First-principles data

At the r2SCAN meta-GGA level, AuCu3-type YbIn3 shows a closest Yb–In contact distance of 3.26 Å.

According to r2SCAN+rVV10, Mg2GeSe4 in I-42m has a closest Ge–Se contact distance of 2.37 Å and a closest Mg–Se contact distance of 2.61 Å.

According to r2SCAN+U, Sr3NiRhO6 in R-3c, rhombohedral has a closest Rh–O contact distance of 2.00 Å, a closest Ni–O contact distance of 2.17 Å and a closest Sr–O contact distance of 2.48 Å.

At the r2SCAN meta-GGA level, niobium phosphide (NbP) in P-6m2, hexagonal shows a closest Nb–P contact distance of 2.54 Å.

At the r2SCAN meta-GGA level, LuCoC in P4_2/mmc, tetragonal shows a closest Co–C contact distance of 1.80 Å and a closest Lu–C contact distance of 2.44 Å.

According to r2SCAN+rVV10, Hg(AsF6)Br in P1, triclinic has a closest As–F contact distance of 1.71 Å, a closest Hg–F contact distance of 2.47 Å and a closest Hg–Br contact distance of 2.54 Å.

According to r2SCAN meta-GGA, Chevrel phase HoMo6Se8 has a closest Mo–Se contact distance of 2.52 Å and a closest Ho–Se contact distance of 2.79 Å.

According to r2SCAN+rVV10, Ca3AsCl3 in Pm-3m, cubic has a closest Ca–As contact distance of 2.86 Å and a closest Ca–Cl contact distance of 2.86 Å.

According to r2SCAN meta-GGA, AgNi(SO4)2 in P-1 has a closest S–O contact distance of 1.45 Å, a closest Ni–O contact distance of 1.99 Å and a closest Ag–O contact distance of 2.17 Å.

At the r2SCAN+rVV10 level, ScPSe2S2 in P-1 shows a closest P–S contact distance of 2.06 Å, a closest P–Se contact distance of 2.16 Å and a closest Sc–S contact distance of 2.65 Å.

According to r2SCAN+rVV10, LiTlO in Pmmn, orthorhombic has a closest Li–O contact distance of 1.91 Å and a closest Tl–O contact distance of 2.37 Å.

At the r2SCAN+U level, VSiO3 in C2/c, monoclinic shows a closest Si–O contact distance of 1.58 Å and a closest V–O contact distance of 2.09 Å.

According to r2SCAN+U+rVV10, CoMoTeO6 in P2_12_12, orthorhombic has a closest Mo–O contact distance of 1.71 Å, a closest Te–O contact distance of 1.91 Å and a closest Co–O contact distance of 2.07 Å.

At the r2SCAN meta-GGA level, ZrNiGa in P-62m, hexagonal shows a closest Ni–Ga contact distance of 2.47 Å and a closest Zr–Ni contact distance of 2.70 Å.

At the r2SCAN+rVV10 level, chalcopyrite In0.5Ga0.5As shows a closest Ga–As contact distance of 2.45 Å and a closest In–As contact distance of 2.63 Å.

At the r2SCAN meta-GGA level, Ag2In2GeS6 in Cc shows a closest Ge–S contact distance of 2.20 Å, a closest In–S contact distance of 2.48 Å and a closest Ag–S contact distance of 2.56 Å.

At the r2SCAN meta-GGA level, high-pressure clinoenstatite (magnesium metasilicate) in C2/c, monoclinic shows a closest Si–O contact distance of 1.59 Å and a closest Mg–O contact distance of 2.00 Å.

At the r2SCAN+rVV10 level, Cu2SiTe3 in Cc, monoclinic shows a closest Si–Te contact distance of 2.51 Å and a closest Cu–Te contact distance of 2.53 Å.

At the r2SCAN meta-GGA level, Zn3InGaO6 in R3m shows a closest Ga–O contact distance of 1.90 Å, a closest Zn–O contact distance of 1.95 Å and a closest In–O contact distance of 2.18 Å.

According to r2SCAN+U+rVV10, TlMo2O2Cl7 in Pmmn, orthorhombic has a closest Mo–O contact distance of 1.65 Å, a closest Mo–Cl contact distance of 2.32 Å and a closest Tl–Cl contact distance of 3.29 Å.

According to r2SCAN meta-GGA, Sr4IrO6 in R-3c, rhombohedral has a closest Ir–O contact distance of 2.06 Å and a closest Sr–O contact distance of 2.46 Å.

According to r2SCAN+rVV10, RuBr2F in Immm, orthorhombic has a closest Ru–F contact distance of 1.99 Å and a closest Ru–Br contact distance of 2.49 Å.

At the r2SCAN meta-GGA level, neptunium monophosphide (NpP) in Fm-3m, cubic shows a closest Np–P contact distance of 2.88 Å.

According to r2SCAN+rVV10, Ag2Ti2P2S11 in Pnma, orthorhombic has a closest P–S contact distance of 2.00 Å, a minimum S–S interatomic distance of 2.03 Å, a closest Ti–S contact distance of 2.31 Å and a closest Ag–S contact distance of 2.56 Å.